{"formula": "Mg15AlGe16CSb31", "sg": "P1", "xc": "HSEsol", "density [g/cm³]": 4.68}
{"formula": "MnTaO3", "sg": "R-3", "xc": "DFT-r2SCAN", "density [g/cm³]": 8.13, "energy above competing phases [meV/atom]": 197, "cohesive energy [eV/atom]": 6.35, "states at Fermi level [per eV per atom]": 0.03}